At the r2SCAN meta-GGA level, PdPt4Au2 (Cmmm) shows an average Bader volume of Pd of 13.8 Å^3, an average Bader volume of Pt of 15.8 Å^3 and an average Bader volume of Au of 17.6 Å^3. At the r2SCAN meta-GGA level, CuGaW2O8 (C2/c) shows an average Bader volume of Cu of 9.9 Å^3, an average Bader volume of Ga of 7.0 Å^3, an average Bader volume of W of 9.0 Å^3 and an average Bader volume of O of 11.7 Å^3. At the r2SCAN meta-GGA level, tetragonal Ag$_2$GeRaS$_4$ (I$\bar{4}$2m, tetragonal) shows an average Bader volume of Ag of 22.6 Å^3, an average Bader volume of Ra of 29.8 Å^3, an average Bader volume of Ge of 12.6 Å^3 and an average Bader volume of S of 27.0 Å^3. At the r2SCAN meta-GGA level, PbFCl-type praseodymium oxychloride shows an average Bader volume of Pr of 17.9 Å^3, an average Bader volume of O of 13.0 Å^3 and an average Bader volume of Cl of 26.5 Å^3.